Calculated properties

HSE06@PBE predicts that the (100) surface of Cd2ZnSe3 (space group I-4m2) (thickness t = 4.3 Å) has a VBM depth below vacuum of 6.30 eV.